DFT results

With PBEsol, we obtain for a Cu_Ru center in rhombohedral RuNiAl4 (No. 166) (site fraction 1/4) a density of states within about 0.4 eV of the Fermi level of 0.458 states/eV per atom.
With PBE, we obtain for orthorhombic MgCdZn2O4 (No. 38) a lattice constant a of 3.355 Å, a lattice constant b of 7.994 Å and a lattice constant c of 8.369 Å.
With PBEsol, we obtain for a Pt_Co center in CsCl-type cobalt monosilicide (No. 221) (25% Pt substitution) a lattice constant a of 2.848 Å, a mean distance from the doped site to its 8 nearest neighbours of 2.466 Å and a change in volume per atom of 10.70 %.
With PET-OMat-S (machine-learned potential), we obtain for monoclinic In4GaSb2As3 (No. 8) a volume of 31.0 Å³ per atom.
Calculations on Ge substituting for As in PtAs (P63/mmc) (6.25% Ge) with PBEsol yield a density of states within about 0.4 eV of the Fermi level of 0.494 states/eV per atom.
With PBE, we obtain for a Ga_Si center in B20 rhodium silicide (site fraction 1/16) a lattice constant a of 4.729 Å, a mean distance from the doped site to its 7 nearest neighbours of 2.591 Å and a change in volume per atom of 0.761 %.
With BLYP, we obtain for the (010) facet of monoclinic KO3Cl (5.6 Å thick film) (remark: doubtful: it includes the strain energy of another functional's geometry) a surface energy of 0.10 J/m².
Calculations on a neutral Zn vacancy in ZnS (I-4m2) (under -1.5% of biaxial strain in the (001) plane, 32-atom cell, Zn-rich) with PET-OMat-S+D3(BJ) (machine-learned potential) yield a defect formation energy of 4.20 eV.
Calculations on monoclinic TiMo3Te8 (No. 6) with PBE+D3(BJ) yield a calculated band gap of 0.00 eV.
With r2SCAN+rVV10, we obtain for Cs2TiCl3Br3 (R3m) a hole mass (harmonic mean over directions) of 1.056 m_e, a shear modulus (Hill average) of 8.33 GPa, a Young's modulus (Hill average) of 21.17 GPa, an elastic constant C11 of 28.14 GPa and an elastic constant C12 of 9.86 GPa.
With LDA, we obtain for a Co_Si center (site 1 of 3) in monoclinic ordered NiGe0.25Si0.75 (No. 6) (site fraction 1/12) (remark: doubtful: it includes the strain energy of another functional's geometry) a substitution energy of 2.36 eV.
Calculations on the (010) facet of orthorhombic ordered Hf0.5Zr0.5O2 (No. 59) (7.1 Å thick film) with HSE06@PBE yield an electron affinity of 1.60 eV.